Simulation summary

* first transition state in the aqueous cleavage of the Si-N bond of Si(OH)3-NH2 (a cluster model of silicon nitride) by acid hydrolysis with H3O⁺, 3 further explicit waters, etchant at 1 mol/L, associative path; at this point: Si-O forms: ωB97M-V/SMD//B3LYP-D4 Wiberg bond index (WBI) for the Si-N bond to the departing group 0.51, IAO atomic charge at the Si centre 1.89 e, net atomic charge of the leaving N from IAO population analysis -0.78 e, Wiberg index of the developing Si···O bond 0.21
* the third intermediate in the aqueous cleavage of the Si-N bond of SiF3-NHSi(OH)3 (a cluster model of silicon nitride) by HF, 3 further explicit waters, etchant at 1 mol/L, associative path; at this point: adduct: ωB97M-V/SMD//B3LYP-D4 Wiberg bond index (WBI) for the Si-N bond to the departing group 0.42, IAO atomic charge at the Si centre 1.98 e, net atomic charge of the leaving N from IAO population analysis -0.97 e, WBI(Si–O, new bond) 0.42
* second transition state in the aqueous cleavage of the Si-N bond of Si(OSiH3)(NH2)2-NHSiH3 (a cluster model of silicon oxynitride) by acid hydrolysis with H3O⁺, 3 further explicit waters, etchant at 1 mol/L, associative path; at this point: H transfer: ωB97M-V/SMD//B3LYP-D4 Wiberg bond index (WBI) for the Si-N bond to the departing group 0.78, IAO atomic charge at the Si centre 1.76 e, net atomic charge of the leaving N from IAO population analysis -1.18 e
* third transition state in the aqueous cleavage of the Si-N bond of SiH(NH2)2-NHSiH3 (a cluster model of hydrogen-rich nitride or polysilazane) by HF with H3O⁺, 3 further explicit waters, etchant at 1 mol/L, its parts already together, associative path; at this point: 3 H transfers: ωB97M-V/SMD//B3LYP-D4 Wiberg bond index (WBI) for the Si-N bond to the departing group 0.61, IAO atomic charge at the Si centre 1.55 e, net atomic charge of the leaving N from IAO population analysis -1.16 e
* intermediate 2 of the Si(NHSiH3)3-NH2 + H3PO4 reaction (Si–N cleavage, aqueous, silicon nitride cluster model), 3 further explicit waters, etchant at 1 mol/L, associative path; at this point: adduct: ωB97M-V/SMD//B3LYP-D4 Wiberg bond index (WBI) for the Si-N bond to the departing group 0.41, IAO atomic charge at the Si centre 1.72 e, net atomic charge of the leaving N from IAO population analysis -0.77 e, WBI(Si–O, new bond) 0.54
* first transition state in the aqueous cleavage of the Si-N bond of Si(NH2)3-NHSiH3 (a cluster model of silicon nitride) by HO2⁻ (keeping its O-O bond), 3 further explicit waters, etchant at 1 mol/L, associative path; at this point: Si-O forms: ωB97M-V/SMD//B3LYP-D4 Wiberg bond index (WBI) for the Si-N bond to the departing group 0.76, IAO atomic charge at the Si centre 1.71 e, net atomic charge of the leaving N from IAO population analysis -1.18 e, Wiberg index of the developing Si···O bond 0.17
* second transition state in the aqueous cleavage of the Si-N bond of SiCl(OH)2-NHSiH3 (a cluster model of nitride with leftover Cl) by acid hydrolysis with H3O⁺, 3 further explicit waters, etchant at 1 mol/L, associative path; at this point: H transfer: ωB97M-V/SMD//B3LYP-D4 Wiberg bond index (WBI) for the Si-N bond to the departing group 0.44, IAO atomic charge at the Si centre 1.71 e, net atomic charge of the leaving N from IAO population analysis -0.93 e
* the second intermediate in the aqueous cleavage of the Si-N bond of Si(OH)3-NHSiH3 (a cluster model of silicon nitride) by HF2⁻, 3 further explicit waters, etchant at 1 mol/L, associative path; at this point: adduct: ωB97M-V/SMD//B3LYP-D4 Wiberg bond index (WBI) for the Si-N bond to the departing group 0.41, IAO atomic charge at the Si centre 1.90 e, net atomic charge of the leaving N from IAO population analysis -0.95 e, WBI(Si–F, new bond) 0.51
* first transition state of the Si-N bond-breaking wet-etch reaction between aqueous HF and Si(NH2)2F-NHSiH3 (SiN_x cluster model), 1 further explicit water, etchant at 1 mol/L, associative path; at this point: Si-F forms: ωB97M-V/SMD//B3LYP-D4 Wiberg bond index (WBI) for the Si-N bond to the departing group 0.82, IAO atomic charge at the Si centre 1.91 e, net atomic charge of the leaving N from IAO population analysis -1.20 e, Wiberg index of the developing Si···F bond 0.05
* intermediate 2 of the Si(NHSiH3)2(NH2)-NHSiH3 + H3PO4 reaction (Si–N cleavage, aqueous, silicon nitride cluster model), 3 further explicit waters, etchant at 1 mol/L, associative path; at this point: adduct: ωB97M-V/SMD//B3LYP-D4 Wiberg bond index (WBI) for the Si-N bond to the departing group 0.43, IAO atomic charge at the Si centre 1.73 e, net atomic charge of the leaving N from IAO population analysis -0.93 e, WBI(Si–O, new bond) 0.66
* third transition state in the aqueous cleavage of the Si-N bond of Si(NHSiH3)(OH)2-NHSiH3 (a cluster model of silicon nitride) by acid hydrolysis with H3O⁺, 3 further explicit waters, etchant at 1 mol/L, associative path; at this point: H transfer: ωB97M-V/SMD//B3LYP-D4 Wiberg bond index (WBI) for the Si-N bond to the departing group 0.62, IAO atomic charge at the Si centre 1.81 e, net atomic charge of the leaving N from IAO population analysis -1.07 e
* fourth transition state in the aqueous cleavage of the Si-N bond of Si(NH2)2F-NHSiH3 (a cluster model of silicon nitride) by H3PO4, 6 further explicit waters, etchant at 1 mol/L, associative path; at this point: H transfer: ωB97M-V/SMD//B3LYP-D4 Wiberg bond index (WBI) for the Si-N bond to the departing group 0.59, IAO atomic charge at the Si centre 1.79 e, net atomic charge of the leaving N from IAO population analysis -1.08 e
* fifth transition state in the aqueous cleavage of the Si-N bond of Si(NHSiH3)3-NH2 (a cluster model of silicon nitride) by HF with H3PO4, 3 further explicit waters, etchant at 1 mol/L, its parts already together, associative path; at this point: H transfer: ωB97M-V/SMD//B3LYP-D4 Wiberg bond index (WBI) for the Si-N bond to the departing group 0.44, IAO atomic charge at the Si centre 1.75 e, net atomic charge of the leaving N from IAO population analysis -0.76 e
* fourth intermediate in the aqueous cleavage of the Si-N bond of Si(NH2)3-NHSiH3 (a cluster model of silicon nitride) by H3PO4 with H3O⁺, 3 further explicit waters, etchant at 1 mol/L, its parts already together, associative path; at this point: adduct: ωB97M-V/SMD//B3LYP-D4 Wiberg bond index (WBI) for the Si-N bond to the departing group 0.63, IAO atomic charge at the Si centre 1.71 e, net atomic charge of the leaving N from IAO population analysis -1.13 e
* the first transition state in the aqueous cleavage of the Si-N bond of Si(NH2)3-NHSiH3 (a cluster model of silicon nitride) by H2O2 (keeping its O-O bond), 3 further explicit waters, etchant at 1 mol/L, associative path; at this point: Si-O forms: ωB97M-V/SMD//B3LYP-D4 Wiberg bond index (WBI) for the Si-N bond to the departing group 0.80, IAO atomic charge at the Si centre 1.75 e, net atomic charge of the leaving N from IAO population analysis -1.18 e, Wiberg index of the developing Si···O bond 0.11
* transition state of the first step of aqueous silicon–nitrogen bond cleavage by HF2⁻ in the silicon nitride model compound Si(NHSiH3)2F–NHSiH3, 3 further explicit waters, etchant at 1 mol/L, associative path; at this point: Si-F forms: ωB97M-V/SMD//B3LYP-D4 Wiberg bond index (WBI) for the Si-N bond to the departing group 0.74, IAO atomic charge at the Si centre 1.83 e, net atomic charge of the leaving N from IAO population analysis -1.18 e, Wiberg index of the developing Si···F bond 0.11
* fourth transition state in the aqueous cleavage of the Si-N bond of Si(OSiH3)(NH2)2-NHSiH3 (a cluster model of silicon oxynitride) by HF2⁻, 3 further explicit waters, etchant at 1 mol/L, associative path; at this point: Si-N breaks: ωB97M-V/SMD//B3LYP-D4 Wiberg bond index (WBI) for the Si-N bond to the departing group 0.19, IAO atomic charge at the Si centre 1.84 e, net atomic charge of the leaving N from IAO population analysis -0.99 e
* third transition state in the aqueous cleavage of the Si-N bond of Si(NH2)3-N(CH3)SiH3 (a cluster model of SiCN) by HF with H3O⁺, 3 further explicit waters, etchant at 1 mol/L, its parts already together, associative path; at this point: 2 H transfers: ωB97M-V/SMD//B3LYP-D4 Wiberg bond index (WBI) for the Si-N bond to the departing group 0.67, IAO atomic charge at the Si centre 1.75 e, net atomic charge of the leaving N from IAO population analysis -1.02 e
* third transition state in the aqueous cleavage of the Si-N bond of Si(CH3)2(NH2)-NHSiH3 (a cluster model of SiCN) by water (helped by H3PO4), 3 further explicit waters, etchant at 1 mol/L, associative path; at this point: Si-N breaks: ωB97M-V/SMD//B3LYP-D4 Wiberg bond index (WBI) for the Si-N bond to the departing group 0.16, IAO atomic charge at the Si centre 1.63 e, net atomic charge of the leaving N from IAO population analysis -0.99 e
* first intermediate in the aqueous cleavage of the Si-N bond of Si(NH2)3-NHSiH3 (a cluster model of silicon nitride) by acetic acid, 3 further explicit waters, etchant at 1 mol/L, associative path; at this point: adduct: ωB97M-V/SMD//B3LYP-D4 Wiberg bond index (WBI) for the Si-N bond to the departing group 0.72, IAO atomic charge at the Si centre 1.71 e, net atomic charge of the leaving N from IAO population analysis -1.18 e, WBI(Si–O, new bond) 0.54
* first intermediate in the aqueous cleavage of the Si-N bond of Si(NH2)3-NH2 (a cluster model of silicon nitride) by HO2⁻ (keeping its O-O bond), 3 further explicit waters, etchant at 1 mol/L, associative path; at this point: adduct: ωB97M-V/SMD//B3LYP-D4 Wiberg bond index (WBI) for the Si-N bond to the departing group 0.72, IAO atomic charge at the Si centre 1.69 e, net atomic charge of the leaving N from IAO population analysis -1.04 e, WBI(Si–O, new bond) 0.44
* second intermediate in the aqueous cleavage of the Si-N bond of Si(NH2)2(OH)-NHSiH3 (a cluster model of silicon nitride) by HF2⁻ with NH4⁺, 3 further explicit waters, etchant at 1 mol/L, its parts already together, associative path; at this point: adduct: ωB97M-V/SMD//B3LYP-D4 Wiberg bond index (WBI) for the Si-N bond to the departing group 0.80, IAO atomic charge at the Si centre 1.84 e, net atomic charge of the leaving N from IAO population analysis -1.18 e, WBI(Si–F, new bond) 0.49
* fourth intermediate in the aqueous cleavage of the Si-N bond of Si(NH2)F2-NHSiH3 (a cluster model of silicon nitride) by F⁻, 3 further explicit waters, etchant at 1 mol/L, associative path; at this point: adduct: ωB97M-V/SMD//B3LYP-D4 Wiberg bond index (WBI) for the Si-N bond to the departing group 0.59, IAO atomic charge at the Si centre 1.89 e, net atomic charge of the leaving N from IAO population analysis -1.17 e, WBI(Si–O, new bond) 0.57
* intermediate in the aqueous cleavage of the Si-N bond of Si(OH)3-NHSiH3 (a cluster model of silicon nitride) by H3PO4, 3 further explicit waters, etchant at 1 mol/L, associative path; at this point: adduct: ωB97M-V/SMD//B3LYP-D4 Wiberg bond index (WBI) for the Si-N bond to the departing group 0.41, IAO atomic charge at the Si centre 1.85 e, net atomic charge of the leaving N from IAO population analysis -0.94 e